First-principles data

Compound	System	Method	Remark	Result
zirconium-aluminum-oxygen glass (18.2 at.% Zr, 18.2 at.% Al and 63.6 at.% O)	N substitutional on O, mean over sites	r2SCAN meta-GGA	the same calculation in HSE06 failed its lab check; a learned potential made the glass	donor level (+1/0) above E<sub>v</sub> 1.44 eV; acceptor level (0/-1) above E<sub>v</sub> 1.13 eV; transition level (+1/-1) above E<sub>v</sub> 1.29 eV
lanthanum-silicon-oxygen glass (18.2 at.% La, 18.2 at.% Si and 63.6 at.% O)	Yb substitutional on La, mean over sites	r2SCAN meta-GGA	the same calculation in HSE06 failed its lab check; a learned potential made the glass	donor level (+1/0) above E<sub>v</sub> 0.11 eV; acceptor level (0/-1) above E<sub>v</sub> 3.05 eV